{"compound": "SbAsS₃", "space_group": "P2₁/c, No. 14", "method": "DFT (r2SCAN)", "remark": "the crystal is unstable", "−ΔE_rxn for O₂ uptake [eV per molecule]": 3.83}
{"compound": "Hf₄Mn₃Co₂Ga₃", "space_group": "C2/m, No. 12", "method": "DFT (r2SCAN)", "formation energy from the elements [eV/atom]": -0.35}